First-principles data

Crystal; Method; Energy relative to the starting structure [eV]
Si: the Si(001) surface with 1 Cl and 2 Ge added, structure 57fbac; PBEsol; -1.44